Calculated properties

According to rev-vdW-DF2//r²SCAN+rVV10, the reaction Ru(tmm)(CO)3 → Ru(tmm)(CO)2* + CO* (Ru(tmm)(CO)3 = tricarbonyl(trimethylenemethane)ruthenium) at a full inhibitor layer of benzenethiol (bound by PhSH → C6H5S* + ½ H2; 1.9 per nm²) on bare Ru(0001) (1.57 nm² cell) (remark: not checked against measurements; the inhibitors move aside, over an unknown barrier; the top may be a constrained point on the way into the layer) has a transition-state energy relative to the separated reactants of 0.32 eV and a change in transition-state energy on inhibition, inhibited minus uninhibited, most favourable site on each surface of 3.65 eV. At the HSE06-D3(BJ)//r²SCAN+rVV10 level, an inhibitor layer of FC6H4NH2 (bound by FC6H4NH2 + OH* → C6H5NF* + H2O) on amorphous HfO2 film surface with an areal OH density of 6.7/nm² (1.19 nm² cell) (remark: r2SCAN+rVV10 missed its lab check on layers' densities and losses; one patch of a glass that a learned potential made) shows a differential reaction energy per molecule between coverages of 0 and 0.8 nm⁻² of 0.04 eV. At the r²SCAN+rVV10 level, the reaction [C6H5N]H* + Ta(NMe2)5 → [C6H5N]Ta(NMe2)4* + HNMe2 (Ta(NMe2)5 = pentakis(dimethylamido)tantalum) at a full inhibitor layer of aniline (bound by aniline → C6H6N* + ½ H2; 2.7 per nm²) on bare W(110) surface (1.48 nm² cell) (remark: not checked against measurements) shows a transition-state energy relative to the separated reactants of 0.93 eV, a ΔE‡ (from the adsorbed state) of 1.96 eV, a reaction energy with the products still adsorbed, referenced to the separated reactants of 0.34 eV and a ΔE_rxn (separated reactants → separated products) of 0.62 eV. According to transition-state theory on optB88-vdW//r²SCAN+rVV10, the reaction Ru(tmm)(CO)3 → Ru(tmm)(CO)2* + CO* (Ru(tmm)(CO)3 = tricarbonyl(trimethylenemethane)ruthenium) at a full inhibitor layer of butanoic acid (bound by nPrCOOH → C4H7O2* + ½ H2; 6.1 per nm²) on bare Cu(111) surface (1.48 nm² cell, gas at 10 Pa) (remark: not checked against measurements; a higher saddle may lie on the way; a surface atom is drawn up, over an unknown barrier; an unconfirmed saddle; the inhibitors move aside, over an unknown barrier; with estimated vibrations) has a log10 of the rate constant from the adsorbed state in s⁻¹ at 250 °C of -13.8. At the r²SCAN+rVV10 level, the reaction O-[C3H9Si]* + Al(iBu)3 → O-Al(iBu)2* + [C3H9Si]iBu (Al(iBu)3 = triisobutylaluminium) at a full inhibitor layer of (dimethylamino)trimethylsilane (bound by SiMe3(NMe2) + H* → SiC3H9* + C2H7N; 2.8 per nm²), less one molecule per cell, on amorphous SiO2 film surface with an areal OH density of 4.1/nm² (1.45 nm² cell) (remark: not checked against measurements; includes a rearrangement of the surface; one patch of a glass that a learned potential made; the slab has a lower form) shows a reaction energy with the products still adsorbed, referenced to the separated reactants of -0.94 eV and a ΔE_rxn (separated reactants → separated products) of -1.19 eV. At the rev-vdW-DF2//r²SCAN+rVV10 level, the reaction F* + MoO2Cl2 → MoO2FCl2* (bound by one of its O in the place of that F) on TiN(111), with a full layer of F in the places of the next N (0.93 nm² cell) (remark: r2SCAN+rVV10 missed its lab check on barriers; a higher saddle may lie on the way; includes a rearrangement of the surface; the saddle may be that of another motion) shows a ΔE‡ (from the adsorbed state) of 0.01 eV.